Zn<sub>4</sub>Pt<sub>15</sub>Mn (P4/mmm) | r2SCAN | electrons per atom (filled shells, Mn 3d) 5.5 | band centre from the Fermi level (filled shells, Mn 3d) -2.90 eV | electrons per atom (filled shells, Pt 5d) 9.0 | band centre from the Fermi level (filled shells, Pt 5d) -3.39 eV | electrons per atom (filled shells, Zn 3d) 10 | band centre from the Fermi level (filled shells, Zn 3d) -7.14 eV
GaFe<sub>2</sub>Sr<sub>3</sub>O<sub>9</sub> (P-3m1) | r2SCAN+U | electrons per atom (filled shells, Fe 3d) 5.6 | band centre from the Fermi level (filled shells, Fe 3d) -5.78 eV | electrons per atom (filled shells, Ga 4s) 0.4 | band centre from the Fermi level (filled shells, Ga 4s) -6.73 eV | electrons per atom (filled shells, Ga 4p) 0.7 | band centre from the Fermi level (filled shells, Ga 4p) -4.24 eV
Pd<sub>9</sub>CrHf<sub>2</sub> (P4/mmm) | r2SCAN | electrons per atom (filled shells, Hf 5d) 2.7 | band centre from the Fermi level (filled shells, Hf 5d) -3.29 eV | electrons per atom (filled shells, Cr 3d) 4.8 | band centre from the Fermi level (filled shells, Cr 3d) -1.51 eV | electrons per atom (filled shells, Pd 4d) 9.3 | band centre from the Fermi level (filled shells, Pd 4d) -3.04 eV
AlIn<sub>2</sub>Pd<sub>8</sub> (Immm) | r2SCAN | electrons per atom (filled shells, Al 3p) 1.9 | band centre from the Fermi level (filled shells, Al 3p) -3.64 eV
ordered Cs<sub>1.5</sub>Na<sub>0.5</sub>CO<sub>3</sub> (P-3m1) | r2SCAN | electrons per atom (filled shells, Cs 5p) 5.9 | band centre from the valence band top (filled shells, Cs 5p) -7.24 eV | electrons per atom (filled shells, C 2p) 1.4 | band centre from the valence band top (filled shells, C 2p) -5.63 eV | electrons per atom (filled shells, O 2p) 4.9 | band centre from the valence band top (filled shells, O 2p) -2.81 eV
ZrSc<sub>2</sub>Se<sub>4</sub> (C2/m) | r2SCAN | electrons per atom (filled shells, Sc 3d) 1.7 | electrons per atom (filled shells, Zr 4d) 2.9 | electrons per atom (filled shells, Se 4p) 4.7 | band centre from the Fermi level (filled shells, Se 4p) -4.14 eV
Ga<sub>2</sub>Au<sub>2</sub>ZrSc (P-6m2) | r2SCAN | electrons per atom (filled shells, Sc 3d) 1.8 | band centre from the Fermi level (filled shells, Sc 3d) -2.19 eV | electrons per atom (filled shells, Zr 4d) 3.1 | band centre from the Fermi level (filled shells, Zr 4d) -2.27 eV | electrons per atom (filled shells, Au 5d) 9.5 | band centre from the Fermi level (filled shells, Au 5d) -5.35 eV
Cs2CoAt4 (P21/m) | r2SCAN+rVV10 | electrons per atom (filled shells, Cs 5p) 6.0 | band centre from the valence band top (filled shells, Cs 5p) -7.99 eV | electrons per atom (filled shells, Co 3d) 7.5 | band centre from the valence band top (filled shells, Co 3d) -2.21 eV | electrons per atom (filled shells, At 6p) 5.5 | band centre from the valence band top (filled shells, At 6p) -1.47 eV
Mn<sub>2</sub>Rb<sub>3</sub>Br<sub>7</sub> (I4/mmm) | r2SCAN+U+rVV10 | electrons per atom (filled shells, Rb 4p) 6.0 | band centre from the valence band top (filled shells, Rb 4p) -9.46 eV | electrons per atom (filled shells, Mn 3d) 5.2 | band centre from the valence band top (filled shells, Mn 3d) -2.98 eV | electrons per atom (filled shells, Br 4p) 5.7 | band centre from the valence band top (filled shells, Br 4p) -1.48 eV
NbCuSn (Pnma) | r2SCAN | electrons per atom (filled shells, Nb 4d) 4.5 | band centre from the Fermi level (filled shells, Nb 4d) -2.22 eV | electrons per atom (filled shells, Cu 3d) 9.7 | band centre from the Fermi level (filled shells, Cu 3d) -3.93 eV | electrons per atom (filled shells, Sn 5s) 1.3 | band centre from the Fermi level (filled shells, Sn 5s) -8.62 eV
RbAg2PO4 (I-42m) | r2SCAN | electrons per atom (filled shells, O 2p) 5.1 | band centre from the valence band top (filled shells, O 2p) -3.84 eV
Sc4SnSbN (Cmcm) | r2SCAN | electrons per atom (filled shells, Sb 5s) 1.6 | band centre from the Fermi level (filled shells, Sb 5s) -10.33 eV | electrons per atom (filled shells, Sb 5p) 4.0 | band centre from the Fermi level (filled shells, Sb 5p) -3.45 eV | electrons per atom (filled shells, N 2p) 4.2 | band centre from the Fermi level (filled shells, N 2p) -4.59 eV
InY<sub>3</sub>B (Pm-3m) | r2SCAN | electrons per atom (filled shells, B 2p) 2.5 | band centre from the Fermi level (filled shells, B 2p) -1.05 eV
ReHfNa<sub>2</sub>O<sub>6</sub> (I4/m) | r2SCAN | electrons per atom (filled shells, Hf 5d) 1.9 | band centre from the Fermi level (filled shells, Hf 5d) -5.48 eV | electrons per atom (filled shells, Re 5d) 4.0 | band centre from the Fermi level (filled shells, Re 5d) -6.49 eV | electrons per atom (filled shells, O 2p) 4.9 | band centre from the Fermi level (filled shells, O 2p) -4.81 eV
Al<sub>2</sub>ZnY<sub>3</sub> (P-3m1) | r2SCAN | electrons per atom (filled shells, Y 4d) 2.3 | band centre from the Fermi level (filled shells, Y 4d) -1.89 eV | electrons per atom (filled shells, Zn 3d) 9.9 | band centre from the Fermi level (filled shells, Zn 3d) -7.22 eV | electrons per atom (filled shells, Al 3p) 2.4 | band centre from the Fermi level (filled shells, Al 3p) -1.96 eV
Mg<sub>4</sub>LaSr<sub>3</sub> (P4/mmm) | r2SCAN | electrons per atom (filled shells, La 5d) 2.9 | band centre from the Fermi level (filled shells, La 5d) -1.10 eV | electrons per atom (filled shells, La 4f) 0.1 | band centre from the Fermi level (filled shells, La 4f) -0.53 eV